DFT results

| crystal | symmetry | functional | result | measured |
|---|---|---|---|---|
| CuGe<sub>2</sub>N<sub>3</sub> | Cmc2<sub>1</sub> | r²SCAN | calculated least direct gap 0.36 eV | - |
| SrCu2GeS4 | P3121 | HSE06 | calculated least direct gap 2.51 eV; density 4.11 g/cm³ | SrCu2GeS4 (trigonal): density = 4 g/cm³ (directly measured density) |
| Na8Si(SO4)6 | P-3 | HSE06 | calculated least direct gap 7.45 eV | - |
| W<sub>3</sub>TeS<sub>5</sub> | Cmc2<sub>1</sub> | HSE06 | calculated least direct gap 1.68 eV; calculated band gap with spin-orbit coupling 1.30 eV | - |
| HfAl<sub>3</sub>ScY<sub>2</sub>CaO<sub>12</sub> | Ibca | HSE06 | calculated least direct gap 6.19 eV | - |
| Sc3AlN4 | R-3m | HSE06 | calculated least direct gap 2.66 eV; density 4.30 g/cm³; energy above competing phases 104 meV/atom | - |
| YAl3C3 | R3m | HSE06 | calculated least direct gap 1.94 eV; calculated band gap with spin-orbit coupling 1.25 eV | - |
| TcBiO<sub>5</sub> | P-1 | HSE06 | calculated least direct gap 2.61 eV | - |
| ZnCdO<sub>2</sub> | Pna2<sub>1</sub> | HSE06 | calculated least direct gap 1.61 eV; calculated band gap with spin-orbit coupling 1.60 eV | - |
| AgCuZnSiS4 | I-4 | HSE06 | calculated least direct gap 2.42 eV | - |
| AlGaTe<sub>2</sub> | P6<sub>3</sub>mc | r²SCAN+rVV10 | calculated least direct gap 1.53 eV; calculated band gap with spin-orbit coupling 0.92 eV | - |
| CdCa<sub>2</sub>O<sub>3</sub> | Fddd | HSE06 | calculated least direct gap 4.15 eV; calculated band gap with spin-orbit coupling 4.04 eV | - |